Calculated properties

ωB97M-V//ωB97X-D3(BJ) predicts that the gas-phase ligand exchange SiH(CH3)3 + Si(CH3)3(N(CH3)2) → SiH(CH3)2(N(CH3)2) + Si(CH3)4 has an Eckart tunneling correction factor for the highest transition state at 100 °C of 1, an Eckart tunneling correction factor for the highest transition state at 200 °C of 1, an Eckart tunneling correction factor for the highest transition state at 300 °C of 1 and an Eckart tunneling correction factor for the highest transition state at 400 °C of 1.

ωB97M-V//ωB97X-D3(BJ) gives the reaction NbBr$_5$(g) + SiHCl$_3$(g) → Nb(SiCl$_3$)Br$_4$(g) + HBr(g) an Eckart tunneling correction factor for the highest transition state at 100 °C of 1, an Eckart tunneling correction factor for the highest transition state at 200 °C of 1, an Eckart tunneling correction factor for the highest transition state at 300 °C of 1 and an Eckart tunneling correction factor for the highest transition state at 400 °C of 1.

ωB97M-V//ωB97X-D3(BJ) gives the reaction of PtCl2(CO)2 with CH3CH2OH to form Pt(CH3CH2O)Cl(CO)2 and HCl in the gas phase an Eckart tunneling correction factor for the highest transition state at 100 °C of 1, an Eckart tunneling correction factor for the highest transition state at 200 °C of 1, an Eckart tunneling correction factor for the highest transition state at 300 °C of 1 and an Eckart tunneling correction factor for the highest transition state at 400 °C of 1.